bilayer of GaSe-type GaInS2 (S-Ga-In-S from the bottom) on GaSe-type GaInS2 (S-In-Ga-S from the bottom) in AbbA BccB stacking, bottom-up stacking notation, uppercase anions; rev-vdW-DF2 with spin-orbit coupling (remark: not checked against measurements); mean electrostatic potential at the upper layer's atoms minus the lower's: -6.5 mV